Simulation summary

Q: What does DFT (r2SCAN) give for alpha-MgH2 (P42/mnm)?
A: The net magnetic moment is 0.00 μB per atom.

Q: What does DFT (r2SCAN) give for USc$_2$RhC$_4$ (Immm)?
A: The net magnetic moment is 0.00 μB per atom.

Task: estimate the hybrid DFT (HSE06) result for MgBe$_2$Al(PO$_4$)$_3$ (C2).
Answer: net magnetic moment 0.00 μB per atom

Task: estimate the DFT (r2SCAN) result for K9Y4Sb7 (R3m).
Answer: net magnetic moment 0.00 μB per atom

Q: What does DFT (r2SCAN) give for Pb2Cu2OF6 (P1)?
A: The net magnetic moment is 0.09 μB per atom.

Task: estimate the DFT (r2SCAN) result for K$_2$Ge$_2$O$_5$ (potassium digermanate) (P1).
Answer: net magnetic moment 0.00 μB per atom

Q: What does r²SCAN+rVV10 give for Tl$_2$Be$_3$S$_4$ (C222)?
A: The net magnetic moment is 0.00 μB per atom.

Task: estimate the r²SCAN+rVV10 result for FeCrS$_3$ (Pnma).
Answer: net magnetic moment 0.00 μB per atom

Task: estimate the DFT (r2SCAN) result for CrReB (Cmc2$_1$).
Answer: net magnetic moment 0.10 μB per atom

Task: estimate the r²SCAN+rVV10 result for RbTlCl$_3$ (Fm$\bar{3}$m).
Answer: net magnetic moment 0.00 μB per atom

Task: estimate the r²SCAN+rVV10 result for HAsO$_3$ (arsenenic acid) (Cc).
Answer: net magnetic moment 0.00 μB per atom

Task: estimate the DFT (r2SCAN) result for RuInGa (Fdd2).
Answer: net magnetic moment 0.00 μB per atom

Task: estimate the DFT-PBE result for CeScCSe (P6$_3$mc).
Answer: net magnetic moment 0.17 μB per atom

Q: What does DFT (r2SCAN) give for Cs$_2$Al$_2$Sb$_2$O$_7$ (P$\bar{3}$m1)?
A: The net magnetic moment is 0.00 μB per atom.

Task: estimate the DFT-PBE result for Ni$_2$Ga$_3$Sb$_2$ (R$\bar{3}$m).
Answer: net magnetic moment 0.00 μB per atom

Q: What does DFT-PBE give for Li$_2$Cu$_2$HfS$_4$ (P$\bar{4}$2m)?
A: The net magnetic moment is 0.00 μB per atom.

Task: estimate the DFT (r2SCAN) result for ZrSBr (Pmmn).
Answer: net magnetic moment 0.00 μB per atom

Task: estimate the DFT (r2SCAN) result for LiPd$_2$B$_2$ (I4/mmm).
Answer: net magnetic moment 0.00 μB per atom

Q: What does r²SCAN+U give for CoSc$_7$I$_{12}$ (R$\bar{3}$)?
A: The net magnetic moment is 0.00 μB per atom.

Task: estimate the rev-vdW-DF2 result for RbSnF$_3$ (R3m).
Answer: net magnetic moment 0.00 μB per atom

Q: What does DFT (r2SCAN) give for AgMnF3 (R3) (remark: the magnetic order is undecided)?
A: The net magnetic moment is 0.50 μB per atom.

Q: What does DFT (r2SCAN) give for Ba$_2$LaCuZrO$_7$ (I4mm)?
A: The net magnetic moment is 0.00 μB per atom.

Task: estimate the DFT (r2SCAN) result for TiMnCo$_2$As$_2$ (Pmn2$_1$) (remark: the magnetic order is undecided).
Answer: net magnetic moment 0.00 μB per atom

Task: estimate the DFT (r2SCAN) result for MnMo$_2$N$_3$ (P6$_3$/mmc).
Answer: net magnetic moment 0.00 μB per atom